Simulation summary

(101) face of alpha-cristobalite SiO$_{2}$ carrying 4.9 hydroxyls per square nanometre as single silanols, C atom (in C3H8ClOSi; bonded to 2 H, C and Si) of the adsorbed product of the step O-Si(nPr)Cl2* + H2O → O-Si(nPr)Cl(OH)* + HCl (earlier: Si(nPr)Cl3 binds at O-H and loses Cl as HCl), coverage 0.61 per nm² by r2SCAN ΔSCF on r2SCAN+rVV10 geometries (remark: its lab check passed, but had no case like this; the product may have lower forms) -> C 1s XPS peak position on a binding-energy scale zeroed at the adsorbate-free surface's vacuum level and calibrated with one measured line 289.94 eV